| formula | symmetry | theory | cell length a [Å] |
|---|---|---|---|
| La1 O4 Sc2 | Fd-3m | r²SCAN | 9.287 |